DFT results

* WB4 (Immm): r²SCAN enthalpy of formation -0.1 eV/atom
* CaGe2O5 (Pbam): WC (remark: doubtful: it includes the strain energy of another functional's geometry) enthalpy of formation -2.2 eV/atom
* Si11Ge (C2): PET-OMAD-S (machine-learned potential) enthalpy of formation 0.1 eV/atom
* Al8P5As3 (Cm): r2SCAN+rVV10 (remark: doubtful: it includes the strain energy of another functional's geometry) enthalpy of formation -0.7 eV/atom
* Ti2V3Si4 (P21/c): vdW-DF3-opt2 (remark: doubtful: it includes the strain energy of another functional's geometry) enthalpy of formation -0.7 eV/atom
* CaZrIr2Al (I-4m2): r²SCAN enthalpy of formation -0.8 eV/atom
* Ca4Mg (P-421c): HSE06 (remark: doubtful: it includes the strain energy of another functional's geometry) enthalpy of formation 0.0 eV/atom
* Ga3Al2PSb4 (R3m): PBEsol enthalpy of formation -0.1 eV/atom